First-principles data

Q: What does r2SCAN+rVV10 give for GaN(10-10) terminated by one NH2 per top Ga and one H per top N, after NH2→Cl substitution of 2.0 per nm² (0.99 nm² supercell)?
A: The Q_Bader (mean) of added Cl bound to 1 Ga is -0.66 e and the average Cl–Ga bond length of added Cl bonded to 1 Ga is 2.218 Å.

Q: What does r2SCAN+rVV10 give for H-terminated Ge(100)-(2×1), one H per dimer atom, with 2.3 HF per nm² adsorbed (1.28 nm² supercell) (remark: a rebuilt layer, which a real surface needn't reach)?
A: The Q_Bader (mean) of added H bound to 1 Ge is -0.31 e and the average H–Ge bond length of added H bonded to 1 Ge is 1.536 Å.

Q: What does r2SCAN+rVV10 give for initially clean Rh(100) after adsorption of 7.0 F atoms per nm² (1.15 nm² supercell) (remark: its electronic state is in doubt)?
A: The Q_Bader (mean) of added F bound to 2 Rh is -0.58 e and the average F–Rh bond length of added F bonded to 2 Rh is 2.047 Å.

Task: estimate the r2SCAN+rVV10 result for the HBr/α-MoO3(010) adsorption system (10.8 molecules nm⁻², initially clean surface) (1.29 nm² supercell) (remark: a rebuilt layer, which a real surface needn't reach; the slab may be too thin).
Answer: Q_Bader (mean) of added H bound to 1 O 0.64 e and average H–O bond length of added H bonded to 1 O 1.007 Å